Computed values

When Sc2Au2CdCu (space group #139) is calculated with DFT (r2SCAN), the volume is 18.1 Å³/atom.

We ran DFT (LDA) on Sc3LiAl2 (space group P4/mmm) and found that its volume is 18.7 Å³/atom.

We ran TM on Mg4ZnO5 (space group Immm) (at 2 GPa) and found that its volume is 9.3 Å³/atom.

We ran HSE06+D3(BJ) on Sn3S2Se4 (space group #164) and found that its volume is 23.7 Å³/atom.

When Y6C2NO3 (space group C2/m) is calculated with SevenNet-0 (machine-learned potential), the volume is 15.1 Å³/atom.

We ran DFT (r2SCAN) on MgCd5S6 (space group #146) and found that its volume is 24.9 Å³/atom.

We ran optB86b-vdW on IrPtGeSi (space group Pmn21) and found that its volume is 15.5 Å³/atom.

When Cs4Mg2Cd2As3P (space group #42) is calculated with DFT (PBEsol), the volume is 29.8 Å³/atom.

When Mg3NbSbO8 (space group #160) is calculated with hybrid DFT (HSE06), the volume is 11.9 Å³/atom.

We ran DFT (PBEsol) on YRh2Ga2C (space group #69) and found that its volume is 16.4 Å³/atom.

We ran r²SCAN+D3(BJ)-ATM on Ti4Pt4In2BiSb (space group #82) and found that its volume is 20.0 Å³/atom.

We ran Stillinger-Weber (force field) on ordered ZnTe0.5S0.5 (space group #26) and found that its volume is 24.2 Å³/atom.